When a neutral Al vacancy in La2Au2Al [P4/mbm] (30-atom cell, from the pure elements) is calculated with HSE06 (remark: doubtful: it includes the strain energy of another functional's geometry), the defect formation energy is 1.3 eV. We ran PBEsol on a neutral Y-site vacancy (site 2 of 3) in Y5CN4 [#166] (30-atom cell, chemical potentials of the pure elements) and found that its defect formation energy is 8.1 eV. When a neutral Ga-site vacancy (site 1 of 2) in Ga2NAs [#26] (32-atom cell, chemical potentials of the pure elements) is calculated with HSE06 (remark: doubtful: it includes the strain energy of another functional's geometry), the defect formation energy is 2.9 eV. We ran HSE06 on a neutral As-site vacancy in Li3As (trilithium arsenide) [#194] (in the arsenic-rich limit, using a cell of 24 atoms) (remark: doubtful: it includes the strain energy of another functional's geometry) and found that its defect formation energy is 4.0 eV. When neutral Si on the Ni site in E-phase TiNiSi (24-atom cell, chemical potentials of the pure elements) is calculated with LDA (remark: doubtful: it includes the strain energy of another functional's geometry), the defect formation energy is 1.0 eV. When a neutral Sb-site vacancy (site 2 of 2) in BiInSb2Te6 [#1] (30-atom cell, chemical potentials of the pure elements) is calculated with PET-OMat-S+D3(BJ) (machine-learned potential), the defect formation energy is 1.5 eV. When a neutral Sr-site vacancy (site 1 of 3) in ordered Sr0.75Ca0.25Ag [#123] (32-atom cell, chemical potentials of the pure elements) is calculated with HSE06 (remark: doubtful: it includes the strain energy of another functional's geometry), the defect formation energy is 1.2 eV. When a neutral N-site vacancy in MgZr3N [#221] (35-atom cell, chemical potentials of the pure elements) is calculated with PET-MAD-S 1.6 (machine-learned potential), the defect formation energy is 5.1 eV. We ran OFR2 on neutral Cu on the Al site in Zr3PdCu2Al3 [#157] (27-atom cell, chemical potentials of the pure elements) (remark: doubtful: it includes the strain energy of another functional's geometry) and found that its defect formation energy is 1.3 eV. When a neutral Pd-site vacancy in PdAu3Al [#12] (30-atom cell, chemical potentials of the pure elements) is calculated with MACE-MPA-0 (machine-learned potential), the defect formation energy is 1.2 eV. When a neutral Sc-site vacancy (site 1 of 3) in Sc2Rh3Ga [#164] (36-atom cell, chemical potentials of the pure elements) is calculated with MS0 (remark: doubtful: it includes the strain energy of another functional's geometry), the defect formation energy is 4.0 eV. When neutral Sn on the Au site in SrAu4Sn [#216] (24-atom cell, chemical potentials of the pure elements) is calculated with AM05 (remark: doubtful: it includes the strain energy of another functional's geometry), the defect formation energy is -0.1 eV.